First-principles data

At the rVV10 level, Sb substituting for Se (site 3 of 4) in Hf5S4Se4Te2 (Cm) (1 in 8) shows a DOS near E_F (about ±0.4 eV) of 0.185 states/eV per atom.

According to DFT (r2SCAN), the point defect Si_Ga (12-fold site) in ScPt2Ga7 (Fmmm) (1/21 substitution) has an a-axis lattice constant of 5.924 angstrom, a cell length b of 5.927 angstrom, a lattice constant c of 19.62 angstrom, a doped-site bond distance d_avg, averaged over the 12 nearest neighbours of 2.900 angstrom and a volume change per atom of -0.279 %.

According to PET-OMat-S (machine-learned potential), Sc5Co4Ga (P4/mmm) (remark: without LO-TO splitting) has a top zone-centre optical mode of 303 cm-1.

At the HSEsol level, a two-dimensional structure of InSbSeTe2 (R-3m) (1L) shows a calculated lowest direct band-gap energy E_dir of 1.163 eV.

At the DFT (PBEsol) level, the point defect Ba_Lu (site 2 of 3) in La2YLu3O9 (P3m1) (1/9 substitution) shows a calculated largest spacing between adjacent energy levels near the Fermi level of 3.785 eV and a calculated HOMO-LUMO gap of 0.000 eV.

At the DFT (r2SCAN) level, the point defect Si_Ge (next to 1 Ge and 4 Rh) in Y2IrRh3Ge4 (C222) (1/12 substitution) shows an a-axis lattice constant of 5.811 angstrom, a cell length b of 5.813 angstrom, a lattice constant c of 10.27 angstrom, a doped-site bond distance d_avg, averaged over the 5 nearest neighbours of 2.387 angstrom and a volume change per atom of -0.557 %.

According to MACE-MPA-0 (machine-learned potential), ordered Zr0.5Ti1.5Mn (P4/mmm) has a B_0 of 125 GPa.

At the DFT-LDA level, a (010)-oriented surface of Bi3PS3 (P21/m) (d_slab = 10.2 Å) shows a VBM depth below vacuum of 4.79 eV.